Simulation summary

Crystal & Case & Theory & Remark & ΔE$_{B}$(Ni 2p3/2) relative to the substrate line [eV] & Initial-state term of ΔE$_{B}$(Ni 2p3/2) relative to the substrate line [eV] & Ni 2p3/2 final-state shift vs. the substrate line [eV] \\
\hline
NiSi(010) (clean surface, Pnma indexing, b = shortest axis) & surface Ni atom (bonded to 4 Si, and to In of the adsorbate; level with the adsorbate-free surface's top heavy atom) beside reacted InCl3 (split into In (on Ni) and 3 × Cl (on Si)), coverage 0.89 per nm² & r²SCAN ΔSCF on r²SCAN+rVV10 geometries & its lab check passed, but had no case like this; the thin slab distorts; the surface is metastable, as it has a lower form; other products may be lower & -0.54 & -0.66 & 0.12 \\